Simulation summary

hydroxylated anatase TiO2(001) surface with a terminal OH density of 4.7 nm⁻², reaction O-Ti(NMe2)3* → O-TiH(NMe2)2* + MeN=CH2 (β-hydride elimination; following O-H* + Ti(NMe2)4 → O-Ti(NMe2)3* + HNMe2; the grafted Ti is bonded to one O of the surface), 1.28 nm² slab cell by r2SCAN+rVV10 (remark: the starting surface has a lower form) -> length of the new Ti-H bond in the product 1.73 Å
reaction H2* + Cl* → HCl* + H* on Al-terminated Al3Ta(110) precovered with 8.6 Cl per nm², simulation cell of 1.4 nm² in the surface plane by r2SCAN+rVV10//rev-vdW-DF2 (remark: the same calculation in rev-vdW-DF2 missed its lab check on clean surfaces' barriers; the surface itself rearranges; the layer rearranges into a lower form than its reference; the layer has a lower arrangement that the search missed; may include a further rebuilding of the surface) -> reverse activation barrier from the separately adsorbed products 1.61 eV
Pt(111) (clean surface), ordered monolayer of the phosphonic acid C8H19O3P (R-PO(OH)2 → RPO3* + H2, R = octyl), coverage 3.75 molecules nm⁻², 1 per surface cell by BEEF-vdW on rev-vdW-DF2 geometries (remark: this kind of calculation missed its lab check; such changes were mostly too negative) -> change in work function on coating -1.21 eV
Mo((CH3)3CN)2Cl2* -> Mo(CH3C(CH2)(CH3)N)((CH3)3CN)Cl2* + H* on Mo(110) with 6.8×10¹⁴ Cl cm⁻² preadsorbed, simulation cell of 1.75 nm² in the surface plane by rev-vdW-DF2 (remark: this method missed its lab check on clean surfaces' barriers) -> energy of the transition state relative to the gas-phase reactant -1.05 eV, energy of the transition state less that on the clean surface, both relative to the gas 3.78 eV
uncovered amorphous HfO2 surface, ligand transfer O* + BF3 → O-BF2* + F*, which hands F to a top Hf atom (originally bonded to 5 O), lateral cell area of 1.19 nm² by RPBE//r2SCAN+rVV10 (remark: not checked against measurements; a ligand has nearly transferred in the adsorbed state; one patch of a glass that a learned potential made) -> adsorption energy before reaction (negative if bound) -1.29 eV
cubic Y2O3 in Ia-3, interstitial Mn by DD-RSH-CAM (remark: a lower state may be missing; not converged with the cell's size; less sure for a partly filled d or f shell; a charge may not be stable; the carriers may be the host's own; the host's gap may be too wide; this method missed its lab check) -> transition level above valence band (-2/-3) 7.01 eV, transition level below conduction band (-2/-3) 0.07 eV
dissociation of [Co(C3H2O4)(H2O)4]⁺ into [Co(C3H2O4)(OH)(H2O)3] and H⁺ in aqueous solution, ligand, in any protonation state: malonate by LC-ωPBE-D3(BJ)/SMD//B3LYP-D4 with no outer waters and a literature proton hydration energy (remark: the same calculation in ωB97M-V/SMD missed its lab check; the method's mean absolute error on like measurements is 4.1 log units) -> pKa at 25 °C 3.5
polar orthorhombic (Pca21) HfO2 with Y on 12.5% of the cation sites and Mo on 6.25% of the cation sites, zero stress, one Hf26Y4Mo2O64 SQS supercell, coherent switching path through the t-phase by DFT (PBEsol) (remark: not checked against measurements; probably an upper bound) -> switching barrier 34.7 meV per formula unit
amorphous SiO2 bearing 4.1 OH groups per square nanometer, C atom (in C6H16N2Zr; bonded to 3 H and C; one of 2 alike) of the adsorbed product of the step O-H* + O-Zr(NEtMe)3* → (O)2Zr(NEtMe)2* + HNEtMe (earlier: Zr(NEtMe)4 binds at O-H and loses NEtMe as HNEtMe), adsorbed at a surface density of 0.69 × 10¹⁴ per cm² by PBEsol ΔSCF on r2SCAN+rVV10 geometries (remark: not checked against measurements; one small patch, and a learned potential made the glass; the surface is metastable, as it has a lower form; the product may have lower forms) -> core-level C 1s binding-energy shift (relative to C bonded to 3 H and C in gaseous Zr(NEtMe)4) -0.05 eV
N2 molecule at an interstitial site in amorphous InGaZnO with an In:Ga:Zn ratio of 5:1:6, located by a void, where at net charge 0 it sits as N2 in molecular form, one N free of metal bonds and the other forming a 2.44 Å Zn–N bond, electron chemical potential at the CBM, referred to gaseous N2 by HSE06 hybrid DFT (remark: a learned potential made the glass; not checked against measurements; without dispersion; one site in one model; includes a lasting rearrangement of the glass) -> formation energy (charge 0) 1.46 eV
Ir(100) slab, initially bare, with F surface coverage of 27.2 atoms per square nanometre, lateral cell area of 1.18 nm² by r2SCAN+rVV10 (remark: a rebuilt layer, which a real surface needn't reach) -> mean Bader charge before the modification (lifted surface Ir bonded to 6 F of the added atoms) -0.06 e, mean Bader charge after the modification (lifted surface Ir bonded to 6 F of the added atoms) 2.10 e, mean length of the intact back bonds to Ir before the modification (lifted surface Ir bonded to 6 F of the added atoms) 2.711 Å, mean length of the intact back bonds to Ir after the modification (lifted surface Ir bonded to 6 F of the added atoms) 3.019 Å
4H-carborundum, vanadium-on-silicon substitution complexed with a phosphorus-on-carbon substitution, 4H polytype, charge +1, spin 1/2, on the quasi-cubic site of C and the quasi-cubic site of Si, about Cs symmetry, nucleus: Si with 3 C at 1.86 to 1.87 Å and 1 P at 2.17 Å, 3.76 Å from the atom with the most spin, mean of 2 alike by r2SCAN on HSE06 geometries -> net spin on the atom (in its Voronoi cell) 0.008 electrons
amorphous Ga-Zn oxide (Ga:Zn = 2:1), O atom (bonded to 3 Ga; 2.73 Å from the defect) at an O vacancy holding one H (charge +1; as H on metal; the missing O was bonded to 3 Ga; nearest metals Ga at 1.8 Å, Ga at 1.9 Å, Ga at 2.8 Å, Ga at 3.5 Å and Ga at 3.7 Å) by HSE06 on r2SCAN geometries (remark: such values missed their lab check; a learned potential made the glass; includes a lasting rearrangement of the glass) -> quadrupole coupling C_Q of ¹⁷O 6.67 MHz
Ti2CN in I41/amd, Ni on N's site, an ordered alloy by PBEsol on r2SCAN geometries (remark: not checked against measurements) -> solution energy (against bulk Ni and N2) 5.43 eV
gaseous InMe2(iPr-amd), name: (N,N'-diisopropylacetamidinato)dimethylindium by G0W0@ωB97X-D3(BJ)//ωB97X-D3(BJ) -> binding energy of occupied level 1 (counted from the highest, with levels of like energy grouped) 7.7 eV
amorphous InGaO_x (In/Ga = 2/1), Ga atom (bonded to 5 O; 2.40 Å from the defect) at interstitial H (charge -1; as a hydroxyl; nearest metals Ga at 2.4 Å, In at 2.5 Å, In at 2.7 Å, In at 2.9 Å and In at 3.0 Å) by r2SCAN meta-GGA (remark: such values missed their lab check; a learned potential made the glass; the structure isn't a minimum in HSE06; it may ionize in a larger cell; metals trap two of the electrons, and in HSE06 such forms are almost never as stable as charge +1) -> quadrupole coupling C_Q of ⁷¹Ga 13.0 MHz, field-gradient asymmetry η 0.28